Calculated properties

Sn(SO3)2 (P21/c), interstitial H, in the growth that favours it most
functional: r2SCAN with HSE06 band edges
formation energy (charge +1, Fermi level at VBM): -0.98 eV
formation energy (charge 0, Fermi level at VBM): 2.36 eV
formation energy (charge -1, Fermi level at VBM): 5.20 eV